First-principles data

Crystal & Space group & System & Theory & Remark & Mean distance to the nearest neighbour [Å] & Distance between the film's outermost nuclei [Å] & Shortest distance between two atoms [Å] \\
\hline
(001) FePt₂ surface & I4/mmm & 17.0 Å film & DFT-PBEsol & - & 2.607 & 14.78 & 2.583 \\
(100) CaPdAlSi₂ surface & I-4m2 & 8.1 Å film & DFT-r2SCAN & - & 2.553 & 6.464 & 2.355 \\
CaAlSi & I41md & (110) surface, 13.4 Å film & DFT-r2SCAN & - & 2.653 & 11.94 & 2.377 \\
(111) Rh₆Al₂B surface & Fm-3m & 4.5 Å film & DFT-r2SCAN & - & 2.140 & 2.253 & 2.011 \\
(010) Rb₄IrO₄ surface & C2/m & 12.9 Å film & DFT-HSE06 & - & 2.259 & 12.04 & 1.855 \\
(101) V₃Mn₂Fe surface & P4/mmm & 10.8 Å film & DFT-r2SCAN & doubtful & 2.545 & 10.33 & 2.486 \\
Ta2Mo & C2/m & (100) surface, 16.0 Å film & DFT-r2SCAN & - & 2.710 & 14.54 & 2.497 \\
(10-10) PdCu surface & R-3m & 9.3 Å film & DFT-r2SCAN & - & 2.551 & 8.352 & 2.463 \\
(11-20) KLiTlSb surface & R3m & 7.1 Å film & DFT-HSE06 & - & 2.988 & 4.989 & 2.688 \\
(110) ordered Hf₀.₈Zr₀.₂Co surface & P4/mmm & 4.4 Å film & DFT-PBEsol & - & 2.470 & 2.305 & 2.462 \\
(101) TaPt surface & P4/mmm & 9.2 Å film & DFT-r2SCAN & - & 2.761 & 6.891 & 2.750 \\
RuNiSi & Pnma & (100) surface, 8.2 Å film & DFT-r2SCAN & - & 2.308 & 7.445 & 2.246 \\